| Formula | Space group | Case | Method | Remark | Result |
|---|---|---|---|---|---|
| HfSnSe2Te2 | Pm | ε_biax = -1.2% in the (100) plane | rev-vdW-DF2 | - | density of states N(E) averaged over approximately EF ± 0.2 eV 0.254 states/eV per atom; strain energy per atom 2.120 meV/atom; mean in-plane normal stress in the tension-positive convention -0.977 GPa |
| B2 HfOs | - | - | PBE | - | density of states N(E) averaged over approximately EF ± 0.2 eV 0.140 states/eV per atom; intraband plasma frequency ωp (isotropic average) 4.207 eV; orientationally averaged ρλ figure of merit 24.80 10⁻¹⁶ Ω m² |
| MgCu2-type ZrV2 | - | - | AM05 | - | density of states N(E) averaged over approximately EF ± 0.2 eV 1.956 states/eV per atom |
| Ta2ZrC3 | Immm | - | LDA | - | density of states N(E) averaged over approximately EF ± 0.2 eV 0.296 states/eV per atom |
| nickel disilicide | Fm-3m | - | rSCAN | - | density of states N(E) averaged over approximately EF ± 0.2 eV 0.273 states/eV per atom; average electron speed at the Fermi level 6.786 10⁵ m/s |
| WMoGe2Si2 | Amm2 | - | r²SCAN | doubtful | density of states N(E) averaged over approximately EF ± 0.2 eV 0.095 states/eV per atom |
| Fe2SbTe | P-6m2 | +1.6% [0001] uniaxial strain | LDA | - | density of states N(E) averaged over approximately EF ± 0.2 eV 0.881 states/eV per atom; average electron speed at the Fermi level 3.144 10⁵ m/s; spin polarization near the Fermi level -23.99 %; largest atomic spin magnetic moment 1.194 μB |
| AuNiSn2 | P-6m2 | (0001)-plane biaxial strain: -3.6%, cell clamped out of plane | PBE | - | density of states N(E) averaged over approximately EF ± 0.2 eV 0.360 states/eV per atom; strain energy per atom 37.96 meV/atom; mean in-plane normal stress in the tension-positive convention -9.114 GPa |
| cubic Laves phase yttrium dialuminide | - | in the CaAl2 lattice | PBE | - | density of states N(E) averaged over approximately EF ± 0.2 eV 0.591 states/eV per atom |
| NiHg | Pm-3m | - | PBE | - | density of states N(E) averaged over approximately EF ± 0.2 eV 0.653 states/eV per atom; average electron speed at the Fermi level 4.957 10⁵ m/s |
| Fe2PtNi | Pmmm | ε_biax = -0.8% in the (010) plane | LDA | - | density of states N(E) averaged over approximately EF ± 0.2 eV 0.774 states/eV per atom; average electron speed at the Fermi level 3.353 10⁵ m/s; spin polarization near the Fermi level -17.35 %; largest atomic spin magnetic moment 2.557 μB |
| WTa2 | Fmmm | - | PBE | - | density of states N(E) averaged over approximately EF ± 0.2 eV 0.921 states/eV per atom; average electron speed at the Fermi level 5.609 10⁵ m/s |
| Li3Al2 | R-3m | - | PBEsol | - | density of states N(E) averaged over approximately EF ± 0.2 eV 0.195 states/eV per atom |
| TiNbO4 | I-4m2 | +0.8% [110] uniaxial strain | TPSS | - | density of states N(E) averaged over approximately EF ± 0.2 eV 0.519 states/eV per atom; spin polarization near the Fermi level 73.23 %; largest atomic spin magnetic moment 0.471 μB |
| TaNbB2 | R-3m | - | PBEsol | - | density of states N(E) averaged over approximately EF ± 0.2 eV 0.197 states/eV per atom; average electron speed at the Fermi level 6.159 10⁵ m/s |
| Ag2PdPbO4 | I-4m2 | - | PBE | - | density of states N(E) averaged over approximately EF ± 0.2 eV 0.412 states/eV per atom |
| HfTaNbC3 | P3m1 | - | PBEsol | - | density of states N(E) averaged over approximately EF ± 0.2 eV 0.278 states/eV per atom |
| MoReS4 | - | 2D sheet | RPBE | - | density of states N(E) averaged over approximately EF ± 0.2 eV 0.544 states/eV per atom |
| Pt2Si | P-62m | +2.4% biaxial strain in the (0001) plane | PBE | - | density of states N(E) averaged over approximately EF ± 0.2 eV 0.200 states/eV per atom; strain energy per atom 8.031 meV/atom; mean in-plane normal stress in the tension-positive convention 3.756 GPa |
| TiWN2 | P-3m1 | pressurized to 15 GPa | LAK | - | density of states N(E) averaged over approximately EF ± 0.2 eV 0.177 states/eV per atom |
| LaY | P-6m2 | pressurized to 4 GPa | SCAN | - | density of states N(E) averaged over approximately EF ± 0.2 eV 1.332 states/eV per atom |
| ZrMg2 | Fd-3m | - | PBEsol | - | density of states N(E) averaged over approximately EF ± 0.2 eV 1.709 states/eV per atom |
| CoCuGaSb | Pmc2_1 | ε_biax = +1% in the (001) plane | PBEsol | - | density of states N(E) averaged over approximately EF ± 0.2 eV 0.344 states/eV per atom; strain energy per atom 1.038 meV/atom; mean in-plane normal stress in the tension-positive convention 1.020 GPa |
| rutile vanadium dioxide | - | - | PBE | - | density of states N(E) averaged over approximately EF ± 0.2 eV 0.791 states/eV per atom |
| Hg2STe | R3m | in the Cd2STe lattice | PBEsol+D3 | - | density of states N(E) averaged over approximately EF ± 0.2 eV 0.075 states/eV per atom |
| ThIr2Si2 | P4/nmm | ε_biax = +1.5% in the (001) plane | PBEsol | - | density of states N(E) averaged over approximately EF ± 0.2 eV 0.518 states/eV per atom; strain energy per atom 7.044 meV/atom; mean in-plane normal stress in the tension-positive convention 4.239 GPa |
| VCoB2 | I-4m2 | - | rev-vdW-DF2 | - | density of states N(E) averaged over approximately EF ± 0.2 eV 0.494 states/eV per atom |
| Cr2CoGa | Fm-3m | at 1.5 GPa | RPBE | - | density of states N(E) averaged over approximately EF ± 0.2 eV 1.184 states/eV per atom; average electron speed at the Fermi level 1.772 10⁵ m/s; spin polarization near the Fermi level 63.29 %; largest atomic spin magnetic moment 2.342 μB |
| NbMoRuCo | Pmmm | ε_biax = +1.2% in the (001) plane | PBEsol | - | density of states N(E) averaged over approximately EF ± 0.2 eV 1.143 states/eV per atom; average electron speed at the Fermi level 4.215 10⁵ m/s; mean in-plane normal stress in the tension-positive convention 2.529 GPa |
| Y5N3P2 | R-3m | in the Sc5N3P2 lattice | LDA | - | density of states N(E) averaged over approximately EF ± 0.2 eV 0.235 states/eV per atom |
| Bi3As5 | R3m | pressurized to 3 GPa | PBEsol | doubtful | density of states N(E) averaged over approximately EF ± 0.2 eV 0.078 states/eV per atom |
| FeCoB2 | Amm2 | - | MS2 | - | density of states N(E) averaged over approximately EF ± 0.2 eV 0.545 states/eV per atom; average electron speed at the Fermi level 2.748 10⁵ m/s; spin polarization near the Fermi level -21.48 %; largest atomic spin magnetic moment 1.116 μB |